Simulation summary

Q: What does r²SCAN give for ordered PbSnSe₀.₅Te₁.₅ [C2/m, No. 12]?
A: The volume is 32.2 Å³/atom.

Task: estimate the PET-MAD-S 1.6 (machine-learned potential) result for Sr substituting for Pb in Rb2ThPbS4 [P2/m] (1 in 4).
Answer: substitution energy -3.66 eV

Q: What does PET-MAD-S 1.6 (machine-learned potential) give for a Zn substitutional on In (Zn(In)) (6-fold site) in In₃S₄ [I4₁/amd, No. 141] (1 in 12) (remark: doubtful)?
A: The substitution energy is -0.82 eV.

Task: estimate the PBEsol result for ordered In₀.₂Ga₀.₈P₀.₂Sb₀.₈(11-20) surface [R3m, No. 160] (6.4 Å film) (remark: doubtful: the gap is so narrow that the bands may be crossed or inverted).
Answer: computed bandgap energy 0.08 eV

Q: What does r2SCAN+SOC give for a neutral Ga-on-Rh antisite in Mg2RhGa [P63/mmc] (32-atom cell)?
A: The electronic DOS in a window of about ±0.4 eV centered on the Fermi energy is 0.412 states/eV per atom.

Q: What does PBEsol give for a neutral P vacancy (site 1 of 2) in La5P4Sb [C2/m] (30-atom cell)?
A: The electronic DOS in a window of about ±0.4 eV centered on the Fermi energy is 0.314 states/eV per atom.

Task: estimate the MACE-MPA-0 (machine-learned potential) result for a Ti substitutional on vanadium (Ti(V)) in VZrGe [I4/mmm, No. 139] (1 in 10).
Answer: substitution energy -0.42 eV

Q: What does GFN1-xTB (tight binding) give for a neutral Nb vacancy in a sheet of NbMoSe4 (36-atom cell)?
A: The electronic DOS in a window of about ±0.4 eV centered on the Fermi energy is 0.706 states/eV per atom.

Task: estimate the MACE-MPA-0 (machine-learned potential) result for VWO₄(110) surface [I4₁md, No. 109] (7.1 Å film).
Answer: specific surface energy 1.19 J/m²

Task: estimate the r²SCAN result for a Bi substitutional on Mg (Bi(Mg)) (site 2 of 3) in Cd₃Mg₃SSe₅ [Cm, No. 8] (1 in 9).
Answer: net spin magnetic moment per cell 1 μ_B and highest spin magnetic moment among all atomic sites 0.366 μ_B

Q: What does PET-OMat-S (machine-learned potential) give for ordered AgAl₀.₅Ga₀.₅Te₂ [Pc, No. 7]?
A: The volume is 32.0 Å³/atom.

Q: What does PBEsol+DMFT give for Mo2C [P-31m]?
A: The largest persistent d-electron local moment in the paramagnet is 0.097 μ_B and the instantaneous d-shell moment (maximum over sites) is 1.747 μ_B.